Simulation summary

crystal, symmetry, method, convex hull distance ΔE_hull [meV atom⁻¹], cohesion energy [eV/atom], mass density [g cm⁻³]
K2LiAl3F12, R-3m, DFT-r2SCAN, 22, 5.01, 2.80